{"compound": "BiSbTe3", "system": "two-dimensional crystal", "method": "PBE", "electron effective mass m* [m_0]": 0.09}